Calculated properties

Compound	Space group	Case	Functional	Remark	Result
ZrBaAs₂O₈	P3̄	-	PBEsol	doubtful	hole conductivity effective mass (directional harmonic mean) 2.131 m0
ZnHg₂CdS₄	I4̄2m	-	r2SCAN	-	hole conductivity effective mass (directional harmonic mean) 0.222 m0
Ba2HFI2	P-4m2	-0.8% uniaxial strain along [110]	PET-MAD-S 1.6 (machine-learned potential)	-	volume per atom 29 Å³ per atom
Nb4AlC2P	P-6m2	-	r2SCAN	-	volume per atom 14 Å³ per atom
CsAgF2	R-3m	-	r2SCAN	-	static relative permittivity 4
Al₈AuPt₃	Pm3̄m	-	MACE-MPA-0 (machine-learned potential)	-	volume per atom 18 Å³ per atom
Sn₄Si₃C	P3m1	+2.25% (0001) biaxial strain	HSE06	-	D(E) averaged from about 0.2 eV below to about 0.2 eV above E_F 0.074 states/eV per atom; strain energy 11.79 meV/atom; average in-plane stress (σ_xx + σ_yy)/2 (tensile > 0) 3.344 GPa
Au₃RbSi	R3m	-	HSE06	without LO-TO splitting	highest-frequency Γ mode without LO–TO splitting 301 cm-1
1T-platinum diselenide	-	under uniaxial strain of +0.5% in the [112̄0] direction	LAK	-	D(E) averaged from about 0.2 eV below to about 0.2 eV above E_F 0.092 states/eV per atom
ZrSnI₆	R3̄	-	r2SCAN+D3(BJ)	-	calculated E_g 1.2 eV
CoRhBaP₂	I4̄m2	same cell size and shape as BaRhCoAs₂	PBEsol+SOC	-	magnetic moment 0.1 μB/atom
FeSi-type ruthenium monosilicide	P2₁3	under uniaxial strain of -1% in the [110] direction	r2SCAN	-	strain energy 1.265 meV/atom; uniaxial stress (tension positive) -3.121 GPa